{"formula": "MgO", "sg": "Fm-3m", "case": "B on Mg's site next to N on O's site, charge 0, Cs symmetry, local vibrational mode: the 4th highest of 4, shared by the defect's B and N", "xc": "r2SCAN meta-GGA", "remark": "its lab check passed, but had no case like this", "isotope shift of the harmonic wavenumber (¹⁵N in place of ¹⁴N at the defect's N) [cm-1]": -3.4, "isotope shift of the harmonic wavenumber (¹⁰B in place of ¹¹B at the defect's B) [cm-1]": 23.5}
{"formula": "CO on am-Ta₂O₅ with a surface OH concentration of 4.7×10¹⁴ cm⁻²", "case": "adsorbed without dissociation, 0.79/nm²", "xc": "RPBE-D3//r2SCAN+rVV10", "remark": "not checked against measurements; one small patch, and a learned potential made the glass; the surface is metastable, as it has a lower form", "adsorption energy (negative if bound) [eV]": -0.25}
{"formula": "the reactant complex of the gas-phase protolysis Rh(CH3O)2Cl + CH3OH → Rh(CH3O)3 + HCl", "case": "singlet", "xc": "r2SCAN-D4//ωB97X-D3(BJ)", "remark": "not checked against measurements", "enthalpy at 298 K relative to the separated reactants [kJ/mol]": -54.1}
{"formula": "monoclinic HfO₂", "sg": "P2₁/c", "case": "lutetium at the hafnium position next to carbon at the oxygen position, charge 0, spin 1/2, on the O site with 3 Hf at a mean 2.08 Å, about C1 symmetry, nucleus: Hf with 7 O at 2.05 to 2.22 Å, 3.07 Å from the atom with the most spin", "xc": "r2SCAN on HSE06 geometries", "remark": "the isotropic part lacks core polarization", "isotropic ¹⁷⁷Hf hyperfine coupling a [MHz]": 10.7, "axial ¹⁷⁷Hf hyperfine coupling b (A∥ = a + 2b) [MHz]": 0.83}
{"formula": "fluorinated α-Al2O3(0001), with 15.3 bridging F per nm², then modified (O replaced by 2 F: 4.4 per nm²)", "case": "recoil ejection of AlF from the surface, kick along the outward normal to the entire AlF group with the ligands it shares with neighbours, 5 Al–F and 1 F–Al surface bonds, Al 1.17 Å beneath the top atom, cell area 1.37 nm², 0 K", "xc": "r2SCAN molecular dynamics", "remark": "not checked against measurements", "outward kinetic energy left to the AlF3 once it has escaped (estimated after a recoil of 10.09 eV) [eV]": 0.38, "outward kinetic energy left to the AlF3 once it has escaped (estimated after a recoil of 13.03 eV) [eV]": 4.13, "outward kinetic energy left to the AlF3 once it has escaped (estimated after a recoil of 21.72 eV) [eV]": 9.90}
{"formula": "hexagonal La₂O₃", "sg": "P3̄m1", "case": "interstitial oxygen next to hafnium at the lanthanum position, charge 0, spin 1/2, about Cs symmetry, nucleus: La with 7 O at 2.28 to 2.78 Å, 5.49 Å from the atom with the most spin", "xc": "DD-PBE0 on HSE06 geometries", "remark": "this charge is never the stable one; the isotropic part lacks core polarization", "isotropic ¹³⁹La hyperfine coupling a [MHz]": 4.20, "axial ¹³⁹La hyperfine coupling b (A∥ = a + 2b) [MHz]": 0.61}
{"formula": "hydroxylated wurtzite ZnO(0001) with a bridging OH density of 5.6 × 10¹⁴ cm⁻²", "case": "surface O atom (bonded to H and Zn; accepting an H bond from O; 0.6 Å above the adsorbate-free surface's top heavy atom) beside reacted B2H6 (rearranged), surface coverage 0.92 nm⁻²", "xc": "r2SCAN ΔSCF on r2SCAN+rVV10 geometries", "remark": "its lab check passed, but had no case like this; the slab has an unscreened polarization field; other products may be lower", "final-state (screening) part of the O 1s shift (relative to the substrate's own line) [eV]": 1.41}
{"formula": "4H-SiC", "case": "fluorine in an interstitial position next to antisite silicon on the carbon sublattice, cubic-like C lattice site (k), N↑ − N↓ = 1 at charge +2 and 0 at charge +1 (moments in μB), local-minimum but not lowest-energy structure at charge +1", "xc": "DD-r2SCAN", "remark": "one charge is never the lowest (negative U)", "transition level above valence band (+2/+1) [eV]": 0.45, "transition level below conduction band (+2/+1) [eV]": 3.06}
{"formula": "trimethylsilylated amorphous SiO₂ (2.1 OSiMe3 and 2.1 OH per nm²)", "case": "one impact of a neutral 50 eV Ar atom, θi = 0°, b = 1.65 Å from H at +1.5 Å and 0.92 Å from O at −1.2 Å relative to the top, T_slab = 0 K", "xc": "r2SCAN molecular dynamics", "remark": "the total energy wasn't well conserved; one trajectory, not a mean; a learned potential made the glass", "greatest recoil energy of any of the slab's O atoms [eV]": 13.46, "greatest recoil energy of any of the slab's Si atoms [eV]": 4.11, "greatest recoil energy of any of the slab's H atoms [eV]": 1.03, "greatest recoil energy of any of the slab's C atoms [eV]": 2.63}
{"formula": "zinc-blende GaAs", "sg": "F-43m", "case": "C on As's site next to Sn on Ga's site, in its lowest form at each charge", "xc": "r2SCAN meta-GGA", "relaxation volume (charge 0) [Å³]": -16.2, "slope of the formation energy with tensile biaxial strain in the (001) plane (charge 0) [meV/%]": 84, "slope of the formation energy with tensile strain under uniaxial stress along [110] (charge 0, minimum over orientations) [meV/%]": 38, "slope of the formation energy with tensile strain under uniaxial stress along [110] (charge 0, maximum over orientations) [meV/%]": 44}
{"formula": "TiO₂(110) (rutile, clean surface)", "case": "surface O atom (bonded to H and 2 Ti; level with the adsorbate-free surface's top heavy atom) beside reacted acetic acid (split into C2H3O2 (on Ti) and H (on O)), surface coverage 0.87 nm⁻²", "xc": "PBEsol ΔSCF on r2SCAN+rVV10 geometries", "remark": "other products may be lower", "core-level O 1s binding energy (from the vacuum level of the adsorbate-free surface, calibrated to one measured line) [eV]": 537.27, "core-level O 1s binding-energy shift (relative to the substrate's own line) [eV]": 1.16}
{"formula": "a-InGaZnO (In:Ga:Zn = 3:2:1)", "case": "In atom (bonded to 6 O; 2.82 Å from the defect) at interstitial H (charge -1; as H on metal; nearest metals In at 1.9 Å, In at 2.2 Å, In at 2.7 Å, In at 2.8 Å and Ga at 2.9 Å)", "xc": "r2SCAN meta-GGA", "remark": "such values missed their lab check, which had only other elements; a learned potential made the glass; usually not the lowest form at this charge", "quadrupole coupling C_Q of ¹¹⁵In [MHz]": 202, "field-gradient asymmetry η": 0.72}
{"formula": "gallium zinc oxide (amorphous, 1 Ga per 1 Zn)", "case": "Zn atom (with a share of the trapped electrons; neighbours O at 2.00, 2.03 and 2.03 Å; nearest metal Ga at 2.36 Å; 2.88 Å from the defect) at interstitial H (charge -1; as a hydroxyl; nearest metals Ga at 2.5 Å, Ga at 2.6 Å, Zn at 2.6 Å, Zn at 2.9 Å and Zn at 3.4 Å)", "xc": "HSE06 on r2SCAN geometries", "remark": "such values missed their lab check; a learned potential made the glass; metals trap two of the electrons; includes a lasting rearrangement of the glass", "quadrupole coupling C_Q of ⁶⁷Zn [MHz]": -17.9, "field-gradient asymmetry η": 0.21}
{"formula": "bare Mo(110)", "case": "surface Mo atom (bonded to 10 Mo, and to N of the adsorbate; 0.1 Å above the adsorbate-free surface's top heavy atom) beside intact adsorbed SiH2(NMe2)2, coverage 0.89 per nm²", "xc": "PBEsol ΔSCF on r2SCAN+rVV10 geometries", "remark": "its lab check passed, but had no case like this", "core-level Mo 3d5/2 binding energy (from the Fermi level, calibrated to one measured line) [eV]": 227.83, "core-level Mo 3d5/2 binding-energy shift (relative to the substrate's own line) [eV]": -0.07}
{"formula": "wurtzite GaN", "sg": "P63mc", "case": "Zn on Ga's site next to interstitial F, charge -1, spin 1/2, about Cs symmetry, nucleus: Zn with 3 N at 1.95 to 2.02 Å and 1 F at 1.96 Å, part of the defect, 2.91 Å from the atom with the most spin", "xc": "PBEsol on HSE06 geometries", "remark": "the isotropic part lacks core polarization", "isotropic ⁶⁷Zn hyperfine coupling a [MHz]": -0.30, "axial ⁶⁷Zn hyperfine coupling b (A∥ = a + 2b) [MHz]": 0.35}
{"formula": "amorphous In-Ga-Zn oxide (In:Ga:Zn = 1:4:1)", "case": "O atom (bonded to 1 In, 1 Ga and 2 Zn at 1.88 to 2.29 Å), defect-free, quenched sample 3", "xc": "r2SCAN with semicore states", "remark": "such values missed their lab check; a learned potential made the glass", "quadrupole coupling C_Q of ¹⁷O [MHz]": 2.62}
{"formula": "cubic BN", "case": "palladium at the boron position", "xc": "DD-RSH-CAM", "remark": "less sure for a partly filled d or f shell", "transition level above valence band (+2/+1) [eV]": 0.65, "transition level below conduction band (+2/+1) [eV]": 5.89, "transition level above valence band (+1/0) [eV]": 1.57, "transition level below conduction band (+1/0) [eV]": 4.98, "transition level above valence band (0/-1) [eV]": 3.72, "transition level below conduction band (0/-1) [eV]": 2.82}
{"formula": "reaction Mo((CH3)3CNH)((CH3)3CN)N* → Mo((CH3)3CN)N* + (CH3)3CNH* on Mo/N-terminated β-Mo2N(001)", "xc": "r2SCAN+rVV10//rev-vdW-DF2", "remark": "this method puts whole depositions too far uphill; the program warned about an electronic state", "reaction energy (each species adsorbed separately) [eV]": 0.57}
{"formula": "a-InGaZnO (In:Ga:Zn = 1:2:1)", "case": "Ga atom (bonded to 4 O; 3.50 Å from the defect) at an O vacancy holding one H (charge -1; as H on metal; the missing O was bonded to 1 In and 2 Ga; nearest metals Ga at 1.7 Å, Ga at 2.1 Å, Ga at 2.5 Å, In at 3.2 Å and In at 3.4 Å)", "xc": "r2SCAN meta-GGA", "remark": "such values missed their lab check; a learned potential made the glass; metals trap two of the electrons, and in HSE06 such forms are almost never as stable as charge +1; includes a lasting rearrangement of the glass", "quadrupole coupling C_Q of ⁷¹Ga [MHz]": 16.6, "field-gradient asymmetry η": 0.86}
{"formula": "a-ZrO₂-coated a-Al₂O₃", "case": "O atom (bonded to 3 Zr at 2.08 to 2.18 Å; 2.6 Å from the defect's centre; 4.5 Å into the amorphous ZrO2 from the other interface) at an O vacancy (charge 0; 5.5 Å into the amorphous ZrO2 from the interface) in a stack", "xc": "HSE06 hybrid DFT", "remark": "one small model of the interface", "intrinsic-atomic-orbital (IAO) charge of O (ground state) [e]": -0.78}
{"formula": "P-4m2 InAlP₂ with 6.8×10²⁰ C atoms/cm³ occupying 6.25% of the In positions", "case": "ordered alloy, periodic array of neutral dopants, at the undoped r2SCAN lattice, site symmetry m", "xc": "r2SCAN meta-GGA", "remark": "not checked against measurements; another form is close in energy, and other methods may prefer it", "mean linear lattice strain if the cell were freed [%]": -0.647, "lattice strain along c if the cell were freed [%]": -0.785, "lattice strain perpendicular to c if the cell were freed [%]": -0.578, "linear lattice strain per dopant density [Å³]": -9.51, "calculated change in the band gap from the dopants' lattice strain alone [eV]": -0.027}
{"formula": "hydrogen transfer from cyclo[CH₂CH₂CH₂CH₂CH₂CH₂CH₂CH₂]* to the mixed Al–Cu-terminated η2-CuAl(001) surface (axes b < c < a), giving cyclo[CH₂CH₂CH₂CH₂CH₂CH₂CH₂CH]* + H*", "xc": "r2SCAN+rVV10//rev-vdW-DF2", "remark": "the same calculation in rev-vdW-DF2 missed its lab check", "activation barrier from the adsorbed reactant [eV]": 1.50, "energy of the transition state relative to the gas-phase reactant [eV]": 0.89}
{"formula": "4H-SiC(11̄00) with an overlayer of SiO₂", "case": "Si atom (bonded to 2 O at 1.66 to 1.73 Å and 1 C at 1.99 Å; 2.7 Å from the defect's centre; 1.4 Å into the amorphous SiO2 from the interface) at interstitial C (charge -1; spin moment 1 μB; 0.9 Å into the 4H-SiC from the interface) in a stack", "xc": "PBEsol ΔSCF on HSE06 geometries", "remark": "atoms' shifts narrowly missed their lab check; one small model of the interface; the mean of any spin-split line; includes a wider rearrangement of the stack; atoms move off their sites; the frozen core made Si's shifts 12% too large in test molecules; includes this model's interface dipole", "core-level Si 2p binding-energy shift (relative to the mean line inside the 4H-SiC without the defect) [eV]": -1.17}
{"formula": "a-InGaZnO (In:Ga:Zn = 5:1:6)", "case": "O atom (bonded to 1 In and 3 Zn; 3.27 Å from the defect) at an O vacancy (charge +2; the missing O was bonded to 1 In and 3 Zn; nearest metals Zn at 2.2 Å, In at 2.3 Å, Zn at 2.3 Å, Zn at 2.9 Å and Zn at 3.7 Å)", "xc": "r2SCAN meta-GGA", "remark": "not checked against measurements; a learned potential made the glass; includes a lasting rearrangement of the glass; without the cell's charged background, about 0.2 eV higher per unit of positive charge; with the core hole its sign may differ", "initial-state O 1s binding-energy shift (relative to its element's mean in the defect-free film) [eV]": 0.11, "initial-state O 1s binding-energy shift (relative to the same atom without the defect) [eV]": 0.19}
{"formula": "dimerized Si(100) (2×1) with a single F chemisorbed on every dimer atom", "case": "one impact of a neutral 75 eV Ar atom, normal incidence, aimed 0.1 Å from the highest atom (F), path passing 0.11 Å from F 1.5 Å above the top and 0.60 Å from Si at the top, slab at 0 K, at peak force on the projectile", "xc": "PBEsol on r2SCAN geometries", "remark": "not checked against measurements; one trajectory, not a mean", "potential energy (relative to the slab at rest and the projectile far away) [eV]": 30.21}
{"formula": "the reaction Rh(cyclo[CCHCHCHCH])(CH2CHCHCH2)* → Rh(CH2CHCHCH2)* + cyclo[CCHCHCHCH]* on Rh(211)", "xc": "harmonic transition-state theory on rev-vdW-DF2", "remark": "this method missed its lab check on barriers; an adsorbate's ring lies on the surface, and has nearly left its metal; no saddle, and the path may rise further", "log10 of the forward rate constant in s⁻¹ (200 °C)": 7.2, "log10 of the forward rate constant in s⁻¹ (300 °C)": 8.2, "log10 of the forward rate constant in s⁻¹ (400 °C)": 8.9}
{"formula": "gaseous SiMe3Cl", "case": "name: chlorotrimethylsilane", "xc": "G0W0@ωB97X-D3(BJ)//ωB97X-D3(BJ)", "remark": "not checked against measurements", "binding energy of occupied level 8 (counted from the highest, with levels of like energy grouped) [eV]": 22.4, "binding energy of occupied level 9 (counted from the highest, with levels of like energy grouped) [eV]": 23.2, "binding energy of occupied level 10 (counted from the highest, with levels of like energy grouped) [eV]": 24.9}
{"formula": "a-InGaZnO (In:Ga:Zn = 5:1:3)", "case": "O atom (bonded to 3 In and 1 Zn; 2.99 Å from the defect) at an O vacancy (charge +2; the missing O was bonded to 2 In and 2 Zn; nearest metals In at 2.1 Å, Zn at 2.4 Å, In at 2.5 Å, Zn at 2.7 Å and Zn at 2.9 Å)", "xc": "r2SCAN meta-GGA", "remark": "not checked against measurements; a learned potential made the glass; includes a lasting rearrangement of the glass; without the cell's charged background, about 0.2 eV higher per unit of positive charge; with the core hole its sign may differ", "initial-state O 1s binding-energy shift (relative to its element's mean in the defect-free film) [eV]": 0.21, "initial-state O 1s binding-energy shift (relative to the same atom without the defect) [eV]": -0.10}
{"formula": "indium gallium oxide (amorphous, 2 In per 1 Ga)", "case": "In atom (bonded to 6 O; 3.72 Å from the defect) at an O vacancy (charge +2; the missing O was bonded to 3 In and 1 Ga; nearest metals In at 2.4 Å, Ga at 2.5 Å, In at 2.5 Å, In at 2.6 Å and Ga at 3.3 Å)", "xc": "r2SCAN meta-GGA", "remark": "not checked against measurements; a learned potential made the glass; includes a lasting rearrangement of the glass; without the cell's charged background, about 0.2 eV higher per unit of positive charge; with the core hole its sign may differ", "initial-state In 1s binding-energy shift (relative to its element's mean in the defect-free film) [eV]": 0.23, "initial-state In 1s binding-energy shift (relative to the same atom without the defect) [eV]": -0.21}
{"formula": "transition state in the aqueous cleavage of the Ge-Se bond of GeH2(OH)-SeGeH3 (a cluster model of GeSe) by HBr", "case": "3 further explicit waters, etchant at 1 mol/L, its parts already together, direct path with no adduct; at this point: Ge-Br forms and Ge-Se breaks", "xc": "B3LYP-D4/C-PCM", "remark": "the vibrations don't confirm a saddle", "Ge-Se distance (bond to the leaving group) [Å]": 3.380, "magnitude of the imaginary frequency [cm-1]": 26, "Ge-Br distance (forming bond) [Å]": 2.388, "angle between the forming bond and the bond to the leaving group [degrees]": 170}
{"formula": "V_N carrying 2 extra H atoms near the Si₃N₄/Si(001) heterointerface", "case": "distance from interface 1 into the amorphous Si₃N₄: 0.3 Å", "xc": "HSE06 hybrid DFT", "remark": "one site in one model; one charge is only metastable; the passivant doesn't stay bonded at the defect; this method missed its lab check", "transition level above valence band of Si (+3/+2) [eV]": -0.07, "transition level above valence band of Si (+2/+1) [eV]": -1.08}
{"formula": "gaseous Zr(OMe)4(NHMe2)", "case": "name: (dimethylamine)tetramethoxozirconium", "xc": "binary-encounter-Bethe (BEB) theory on Hartree-Fock orbitals with an ωB97M-V threshold", "remark": "not checked against measurements", "total electron-impact ionization cross section at 70 eV [Å²]": 29.6, "total electron-impact ionization cross section at 100 eV [Å²]": 29.6, "total electron-impact ionization cross section at 200 eV [Å²]": 24.3, "total electron-impact ionization cross section at 500 eV [Å²]": 14.6, "total electron-impact ionization cross section at 1000 eV [Å²]": 8.96}